Compound & System & Theory & Remark & Result \\
\hline
substrate-free ZrO$_2$ film 6 cation layers thick, cut parallel to the (010) plane of the antipolar Pbca crystal & indexed on a 10.1 × 5.3 × 5.1 Å cell, with 5 H2O taken up on each face per 51 Å² cell & r2SCAN+rVV10 & not checked against measurements & mean cation Bader charge in cation layer 1 (counted from the surface, mean of both faces) 2.70 e; mean cation Bader charge in cation layer 2 (counted from the surface, mean of both faces) 2.68 e; mean cation Bader charge in cation layer 3 (counted from the surface, mean of both faces) 2.68 e \\
a free-standing (100) film of 6 cation layers cut from antipolar orthorhombic (Pbca) Hf0.5Zr0.5O2 & indexed on a 10.0 × 5.2 × 5.1 Å cell, Hf and Zr in alternate planes, 2×1 cell, bare & r2SCAN+rVV10 & not checked against measurements & mean cation Bader charge in cation layer 1 (counted from the surface, mean of both faces) 2.58 e; mean cation Bader charge in cation layer 2 (counted from the surface, mean of both faces) 2.66 e; mean cation Bader charge in cation layer 3 (counted from the surface, mean of both faces) 2.66 e \\
a free-standing (111) film of 5 cation layers cut from cubic P-43m HfO2 & at +1.5% biaxial strain, bare, held to its symmetry & r2SCAN+rVV10 & not checked against measurements; keeps its phase only while its symmetry is held & mean cation Bader charge in cation layer 1 (counted from the polarization's positive face) 2.67 e; mean cation Bader charge in cation layer 2 (counted from the polarization's positive face) 2.69 e; mean cation Bader charge in cation layer 3 (counted from the polarization's positive face) 2.69 e; mean cation Bader charge in cation layer 4 (counted from the polarization's positive face) 2.69 e; mean cation Bader charge in cation layer 5 (counted from the polarization's positive face) 2.67 e \\